Computed values

According to r²SCAN, the (110) face of tetragonal Ge1 O4 Pd1 Rb2 in P4$_2$/n (remark: may be polar) has a surface energy of 0.44 J/m². According to r²SCAN, the (11-20) surface of Pt8Ge in P-31m has a surface energy of 1.49 J/m². According to r²SCAN+rVV10, the (102) face of tetragonal Ag1 Cd1 Cu1 Ge1 Se4 in I-4 has a surface energy of 0.51 J/m². At the r²SCAN level, the (001) face of monoclinic Ba1 Ca1 Li4 N6 Si2 Sr1 in C2 (remark: may be polar) shows a surface energy of 1.05 J/m². According to r²SCAN+rVV10, the (11-21) face of trigonal Al1 La1 N2 in P3$_1$21 (remark: may be polar) has a surface energy of 1.99 J/m². According to r²SCAN, the (331) face of cubic C1 Ta3 V3 in Fd-3m has a surface energy of 3.13 J/m². At the r²SCAN level, the (001) face of monoclinic Hf7 N10 Sc1 in Pm shows a surface energy of 1.61 J/m². According to r²SCAN, the (110) face of tetragonal O6 V1 W2 in P4$_2$/mnm has a surface energy of 1.29 J/m². At the r²SCAN level, the (150) surface of Be9Zn3As4Te6 in C222 shows a surface energy of 0.49 J/m². At the vdW-DF-cx level, the (01-15) face of rhombohedral As3 Se2 in R-3m shows a surface energy of 0.36 J/m². At the r²SCAN level, the (10-1) face of monoclinic Al2 Ga1 N5 Si1 Zn1 in P2$_1$ shows a surface energy of 2.16 J/m². At the r²SCAN level, the (103) face of tetragonal O8 Si1 Zr3 in I-42m shows a surface energy of 1.52 J/m². At the r²SCAN+U level, the (110) face of monoclinic Ca4 O9 V2 in P2$_1$/m (remark: perhaps lowered by a distortion) shows a surface energy of 0.56 J/m². At the r²SCAN level, the (11-1) face of monoclinic Si9 Sn1 in C2/m shows a surface energy of 1.38 J/m². At the r²SCAN level, the (0001) surface of MgW2N4 in R-3m shows a surface energy of 2.04 J/m². According to r²SCAN, the (11-23) surface of LiIrPt3Zn3 in R-3m has a surface energy of 1.87 J/m².